Si in No. 227, antimony replacing silicon at the Shockley partial of 30° character, Burgers vector 1/6⟨112⟩, line along ⟨110⟩, glide plane (111), core structure: glide set, with its core atoms paired along the line, one defect per 15.4 Å of line
functional: r²SCAN
remark: this method missed its lab check
E_b to the dislocation (E_b > 0 attractive), E_F − E_VBM = 0.14 eV: 0.22 eV
E_b to the dislocation (E_b > 0 attractive), E_F − E_VBM = 0.73 eV: 0.22 eV

one Li atom on substrate-free monolayer 1H-MoS2 with a Mo-centred vacancy complex that includes all six S neighbours, three from each face
functional: rev-vdW-DF2 on r2SCAN+rVV10 geometries
remark: not checked against measurements; the empty opening is metastable; leaving the opening costs more
penetration barrier through the sheet from the landing site: 0.06 eV

ligand exchange reaction [Ga(H2O)6]³⁺ + HS⁻ → [Ga(HS)(H2O)5]²⁺ + H2O in water, ligand, in any protonation state: sulfide
functional: PBE0-D3(BJ)/SMD//B3LYP-D4 with no outer waters
remark: the same calculation in ωB97M-V/SMD missed its lab check; the method's mean absolute error on like measurements is 8.8 log units
log10 of the association constant at 25 °C: 19.1

β-Si3N4, oxygen–hydrogen defect pair (O_{i}–H_{i}), spin state with total moment 1 μB for defect charge 0 and 0 μB for defect charge -1, metastable form of the defect at charge 0
functional: HSE06
remark: one charge is never the lowest (negative U)
offset ΔQ of the potential energy curve minima for charge states 0 and -1: 2.79 amu^½ Å
largest single-atom relaxation between charge states 0 and -1: 0.40 angstrom

amorphous Al2O3 with 7.2 OH per nm², CF3C2H4SH adsorbed, 1.11 nm² cell
functional: r2SCAN+rVV10
remark: not checked against measurements; one patch of a glass that a learned potential made; the slab has a lower form
adsorption energy of the intact molecule, negative when bound: -0.99 eV

organosilicate glass (SiCOH) with one methyl group to three Si (modelled as Si30C10O55H30), one NO molecule, at one cell's lowest site, centred 2.2 Å from the nearest atom of the undisturbed glass, closest contact O to H 2.57 Å
functional: r2SCAN on r2SCAN+rVV10 geometries
remark: not checked against measurements; the glass is a bond-switching model; the search can miss sites where the gas takes an electron or reacts; a lower site may be missing
E(host + dissolved gas) − E(host) − E(free gas): -0.07 eV

amorphous SiO2 with 4.1 OH per 100 Å² of surface, pentakis(dimethylamido)tantalum adsorbed on a full inhibitor layer of (dimethylamino)trimethylsilane (bound by SiMe3(NMe2) + H* → SiC3H9* + C2H7N; 2.8 per nm²), cell footprint 1.45 nm²
functional: rev-vdW-DF2//r2SCAN+rVV10
remark: not checked against measurements; one patch of a glass that a learned potential made; the slab has a lower form
adsorption energy of the intact molecule, negative when bound: -0.59 eV

α-AlF3, substitutional silicon on the aluminum site (Si_{Al}), using elemental reference phases for the atomic chemical potentials
functional: rev-vdW-DF2 with HSE06 band edges
remark: not checked against measurements
defect formation energy E^f for a mid-gap Fermi level: 2.40 eV
equilibrium charge state for a mid-gap Fermi level: 1 e